First-principles data

| Compound | Space group | Method | RPA exfoliation energy [meV/Å^2] |
|---|---|---|---|
| CdS2O6F2 | P-3 | the RPA on parting layers (on PBEsol's orbitals, with r2SCAN+rVV10's spacing and relaxation) | 7.0 |